Computed values

Zr₂MnIr [P4/mmm] by r2SCAN meta-GGA -> unscreened plasma energy of free electrons 5.32 eV, least unscreened plasma energy over polarisations 5.20 eV, lowest plasmon 14.15 eV, plasmonic quality −ε1/ε2 at 633 nm 0.19, sunlight absorbed by an opaque piece 41 %, daylight through a 10 nm film 27 %
Cu₂TiIn [P6₃/mmc] by r2SCAN meta-GGA -> unscreened plasma energy of free electrons 3.03 eV, least unscreened plasma energy over polarisations 2.77 eV, lowest plasmon 13.05 eV, sunlight absorbed by an opaque piece 48 %, daylight through a 10 nm film 23 %, width of hyperbolic range 0.00 eV
Mo2GeB [P63/mmc] by r2SCAN meta-GGA -> unscreened plasma energy of free electrons 4.75 eV, least unscreened plasma energy over polarisations 4.58 eV, lowest plasmon 21.82 eV, plasmonic quality −ε1/ε2 at 633 nm 0.02, sunlight absorbed by an opaque piece 47 %, daylight through a 10 nm film 28 %
SrMgRh [P6̄2m] by r2SCAN meta-GGA -> unscreened plasma energy of free electrons 2.58 eV, least unscreened plasma energy over polarisations 2.48 eV, lowest plasmon 7.40 eV, plasmonic quality −ε1/ε2 at 633 nm 0.31, sunlight absorbed by an opaque piece 40 %, daylight through a 10 nm film 31 %
La₂Sc₂Ge₂O [I4/mmm] by r2SCAN meta-GGA -> unscreened plasma energy of free electrons 2.13 eV, least unscreened plasma energy over polarisations 1.58 eV, lowest plasmon 13.30 eV, sunlight absorbed by an opaque piece 56 %, daylight through a 10 nm film 34 %, width of hyperbolic range 0.00 eV
Lu₂Mo₂C₃ [C2/m] by r2SCAN meta-GGA -> unscreened plasma energy of free electrons 2.80 eV, least unscreened plasma energy over polarisations 2.13 eV, lowest plasmon 18.37 eV, sunlight absorbed by an opaque piece 50 %, daylight through a 10 nm film 29 %, width of hyperbolic range 0.00 eV
ScZr₄S₈ [R3̄m] by r2SCAN meta-GGA -> unscreened plasma energy of free electrons 3.51 eV, least unscreened plasma energy over polarisations 2.49 eV, lowest plasmon 1.48 eV, width of clear window above plasmon 0.00 eV, sunlight absorbed by an opaque piece 64 %, daylight through a 10 nm film 70 %
Pt₂Bi₂Te [P2₁/m] by r2SCAN+rVV10 -> unscreened plasma energy of free electrons 3.54 eV, least unscreened plasma energy over polarisations 2.62 eV, lowest plasmon 16.50 eV, plasmonic quality −ε1/ε2 at 633 nm 0.08, sunlight absorbed by an opaque piece 38 %, daylight through a 10 nm film 21 %
Fe₃NiN [Pm3̄m] by r2SCAN meta-GGA -> unscreened plasma energy of free electrons 3.68 eV, lowest plasmon 12.93 eV, sunlight absorbed by an opaque piece 47 %, daylight through a 10 nm film 26 %, mean interband ε2 from 800 to 2500 nm 29
Ba₆In₂N [Fm3̄m] by r2SCAN meta-GGA -> unscreened plasma energy of free electrons 2.07 eV, lowest plasmon 7.55 eV, sunlight absorbed by an opaque piece 58 %, daylight through a 10 nm film 48 %, mean interband ε2 from 800 to 2500 nm 14
Ce₂CoIn₈ [P4/mmm] by r2SCAN meta-GGA -> unscreened plasma energy of free electrons 3.03 eV, least unscreened plasma energy over polarisations 2.23 eV, lowest plasmon 12.34 eV, plasmonic quality −ε1/ε2 at 633 nm 0.27, sunlight absorbed by an opaque piece 37 %, daylight through a 10 nm film 20 %
In7Ga [Fm-3m] by r2SCAN meta-GGA -> unscreened plasma energy of free electrons 9.83 eV, lowest plasmon 11.29 eV, plasmonic quality −ε1/ε2 at 633 nm 2.6, sunlight absorbed by an opaque piece 10 %, daylight through a 10 nm film 13 %, mean interband ε2 from 800 to 2500 nm 34